Computed values

Q: What does r2SCAN meta-GGA give for a suspended (01-11)-oriented film, 1.87 nm in thickness, of N1 Ta2 (P-3m1, trigonal) (24 atomic planes, both surfaces ending in Ta 0.18 Å above the adjacent N plane as cut) (remark: this method missed its lab check on elements' work functions)?
A: The Φ is 3.77 eV.

Q: What does r2SCAN+rVV10 give for an O atom (bonded to C; O-C 1.14 Å; one of 3 alike) of intact adsorbed Mo(CO)6 on bare β-Ga2O3(010) (coverage 0.73 per nm²) (remark: the surface is metastable, as it has a lower form)?
A: The height along the surface normal, measured from the adsorbate-free slab's topmost heavy atom is 2.5 Å.

Task: estimate the r2SCAN+rVV10 on rev-vdW-DF2 geometries result for an ordered monolayer of the carboxylic acid C8H8O2 (R-COOH → RCOO* + ½ H2, R = benzyl) on bare Ir(111) (5.24 molecules per nm², 2 per cell) (remark: not checked against measurements).
Answer: substrate work function before coating 5.65 eV

Task: estimate the HSE06 hybrid DFT result for an As vacancy near the interface of Al2O3 on As-terminated GaAs(001) (3.6 Å into the GaAs from interface 1, the upper As-terminated (001) face of GaAs against Al2O3, at a site bonded to 4 Ga) (remark: one site in one model; a metastable level; this method missed its lab check).
Answer: trap energy E<sub>T</sub> − E<sub>V</sub> for the +3/+2 transition, with respect to the GaAs valence band 0.23 eV, thermodynamic transition level (+3/+2), energy below the conduction band edge of GaAs 1.02 eV, Fermi level above the amorphous Al<sub>2</sub>O<sub>3</sub> VBM at which charge states +3 and +2 have equal formation energy 4.19 eV and energy from the +3/+2 transition level up to the amorphous Al<sub>2</sub>O<sub>3</sub> CBM 1.24 eV

Task: estimate the r2SCAN ΔSCF on r2SCAN+rVV10 geometries result for a surface Pd atom (bonded to 9 Pd, and to O of the adsorbate; 0.1 Å above the adsorbate-free surface's top heavy atom; one of 3 alike) beside adsorbed atomic O on adsorbate-free Pd(111) (0.95 nm⁻² coverage).
Answer: Pd 3d5/2 core-level binding energy relative to E<sub>F</sub> (calibrated against one experimental peak) 335.54 eV, Pd 3d5/2 BE shift from the substrate signal 0.46 eV, initial-state term of ΔE<sub>B</sub>(Pd 3d5/2) relative to the substrate line 0.37 eV and screening component of the substrate-referenced palladium 3d5/2 binding-energy shift 0.09 eV

Task: estimate the r2SCAN+rVV10 result for the band of the C-H stretch of CH3 bonded to three Mo (one mode per cell) at the reacting site after the step AlMe2(OiPr) → AlMe(OiPr)* + Me* on adsorbate-free Mo(110) (1.1 nm² surface cell) (remark: not checked against measurements; the product may have lower forms).
Answer: IR intensity per cell with the field normal to the surface 0.2 km/mol

Task: estimate the HSE06 on r2SCAN geometries result for an O atom (of a hydroxyl; neighbours In at 2.12 Å (which has 5 O), In at 2.21 Å (6 O); H at 0.993 Å; 0.99 Å from the defect) at interstitial H (charge +1; as a hydroxyl; nearest metals In at 2.6 Å, In at 2.7 Å, In at 2.8 Å, In at 2.9 Å and In at 3.1 Å) in amorphous indium zinc oxide with an atomic In:Zn ratio of 5:1 (remark: such values missed their lab check; a learned potential made the glass; the sign means little, as η is near 1).
Answer: ¹⁷O C_Q 5.32 MHz and electric-field-gradient (EFG) asymmetry η 0.87

Task: estimate the PBE0-D3(BJ)//ωB97X-D3(BJ) result for the gas-phase ligand exchange NiHCl + SiH4 → NiH2 + SiH3Cl (remark: not checked against measurements; a ground state's spin is unsure).
Answer: ΔH of reaction at 298 K 63.5 kJ/mol

Task: estimate the PBE0-D3(BJ)//ωB97X-D3(BJ) result for the gas-phase dissociative ionization e⁻ + WCl5(OSiMe3) → WCl5⁺ + OSiMe3 + 2 e⁻ (remark: not checked against measurements).
Answer: thermochemical onset at 0 K 12.05 eV

Q: What does PBEsol on HSE06 geometries give for B on Ga's site next to In on Ga's site in wurtzite GaN (P63mc) (charge +1, spin 1/2, about C1 symmetry, nucleus: Ga with 4 N at 1.93 to 1.95 Å, 1.93 Å from the atom with the most spin, the lower in isotropic coupling's size of 2 such)?
A: The e²qQ/h for ⁶⁹Ga is 11.0 MHz and the N↑ − N↓ in the atom's Voronoi cell is -0.001 electrons.

Q: What does RPBE on r2SCAN+rVV10 geometries give for a short-circuited W(110)/HfO<sub>2</sub>(001)/W(110) capacitor with a polar Pca2_1 film (8 cation planes thick, bcc W strained to fit the film, abrupt single-domain model, polarization counted from cubic fluorite, with 1/2 O removed for each outermost cation at its top interface, polarized away from the top interface) (remark: not checked against measurements; includes any change in the interface's reconstruction)?
A: The energy relative to the stoichiometric interface (O<sub>2</sub> reference at 0 K, uncorrected) is 3.56 eV per O removed.

Q: What does HSE06 + transition-state theory with r2SCAN prefactors give for hydrogen interstitial defect in a-In-Si-O, In/Si = 14/1 (S2 (152-atom structural model)) (remark: a learned potential made the glass; the activation energy is too high, to judge by measurements on In-Ga-Zn oxides)?
A: The log10 of the defect diffusion coefficient in cm²/s for charge state +1 at 100 °C is -16.7, the log10 of the defect diffusion coefficient in cm²/s for charge state +1 at 200 °C is -13.6, the log10 of the defect diffusion coefficient in cm²/s for charge state +1 at 300 °C is -11.6 and the log10 of the defect diffusion coefficient in cm²/s for charge state +1 at 400 °C is -10.1.